Q: What does DFT (r2SCAN) give for 4H-SiC (P63mc) with Ti on 2.78% of the C sites (1.3×10²¹ cm⁻³) (periodic array of neutral dopants, site beside 4 Si (quasi-cubic), at the undoped r2SCAN lattice, site symmetry m) (remark: not checked against measurements)?
A: The lattice strain along c if the cell were freed is 1.030 %, the lattice strain perpendicular to c if the cell were freed is 0.407 %, the linear lattice strain per dopant density is 4.57 Å³ and the theoretical change in the band gap from the dopants' lattice strain alone is -0.031 eV.

Task: estimate the DFT (r2SCAN) result for Zn2SnO4 (P4122) doped with 1.5×10^21 cm^-3 Hf on Zn sites (6.25% substitution) (periodic neutral doping, 6 O neighbour shell, cell fixed at the r2SCAN lattice of the undoped host, site symmetry 2) (remark: not checked against measurements; another form is close in energy, and other methods may prefer it).
Answer: lattice strain along c if the cell were freed 0.941 %, lattice strain perpendicular to c if the cell were freed 0.838 %, linear lattice strain per dopant density 5.65 Å³ and theoretical change in the band gap from the dopants' lattice strain alone -0.111 eV